Task: estimate the DD-r2SCANH result for SnGeO₄ [I4̄m2].
Answer: theoretical E_gap 4.62 eV

Task: estimate the r²SCAN result for AlZn₂La₂Ca₂ [R3̄m] (2/2 superlattice).
Answer: theoretical E_gap 0.00 eV

Q: What does HSE03 give for Hf₂CSe [R3m]?
A: The theoretical E_gap is 0.00 eV.

Task: estimate the HSE06 result for KRbCu2C4 [P4/mmm] (2 + 2 superlattice).
Answer: theoretical E_gap 3.14 eV

Task: estimate the HISS result for AlScAg₂O₄ [P2/c] (2/2 superlattice).
Answer: theoretical E_gap 3.81 eV

Q: What does HSE06 give for Co₄DyLaB₂C₂ [Amm2] (1/1 superlattice) (remark: not the ground state)?
A: The theoretical E_gap is 0.00 eV.

Task: estimate the HSE06 result for Sc₃SiS₂ [Immm].
Answer: theoretical E_gap 0.00 eV

Q: What does HSE06 give for Sn₂SeS [P1̄] (4/4 superlattice)?
A: The theoretical E_gap is 0.68 eV.

Task: estimate the HSE06 result for HfRbCsF₄Br₂ [Cm] (1/1 superlattice) (remark: doubtful: it relaxed to a cell whose proportions differ from the given one's by over 8%).
Answer: theoretical E_gap 6.12 eV

Task: estimate the r²SCAN result for Al₄Y₆CdMg [P4/mmm] (1/1 superlattice).
Answer: theoretical E_gap 0.00 eV

Q: What does r²SCAN give for vanadium digermanide (VGe₂) [I4/mmm]?
A: The theoretical E_gap is 0.00 eV.

Q: What does r²SCAN give for NiPt₂PdSiGe [P3m1] (3/3 superlattice)?
A: The theoretical E_gap is 0.00 eV.